DFT results

C₈H₁₀N₂ (space group #14) (at 8 GPa) was studied in r²SCAN+D3(BJ) (remark: doubtful), where its electron band mass equals 1.29 m₀.